H2 adsorbed on a full inhibitor layer of ethanol (bound by EtOH + OH* → C2H5O* + H2O; 3.4 per nm²) on a-SiO2 with an OH site density of 4.1 sites/nm² (1.45 nm² supercell) was studied in transition-state theory on ωB97M-V//r2SCAN+rVV10 (remark: r2SCAN+rVV10 missed its lab check on layers' densities and losses; one patch of a glass that a learned potential made; the slab has a lower form), where its Arrhenius activation energy of molecular desorption (250 °C) equals 0.03 eV, its log10 of the rate constant of molecular desorption in s⁻¹ (150 °C) equals 11.9, its log10 of the rate constant of molecular desorption in s⁻¹ (250 °C) equals 12.0, its log10 of the rate constant of molecular desorption in s⁻¹ (350 °C) equals 12.0 and its log10 of the rate constant of molecular desorption in s⁻¹ (450 °C) equals 12.0.